Simulation summary

Ti3NiSi4 in Pm, at 5 GPa / GGA-PBE / DOS at EF 0.488 states/eV per atom
SnMoSe₄ in P6̄m2, no. 187, at 6 gigapascals / LDA / DOS at EF 0.343 states/eV per atom